First-principles data

Formula	System	Functional	Remark	Electric quadrupole coupling constant C_Q of the O-17 nucleus [MHz]	Electric field gradient asymmetry parameter
amorphous InGaZnO4 (a-InGaZnO4)	O atom (bonded to 1 In, 2 Ga and 1 Zn at 1.88 to 2.19 Å), defect-free, melt-quenched sample 6	r2SCAN meta-GGA	such values missed their lab check; a learned potential made the glass	-2.27	0.75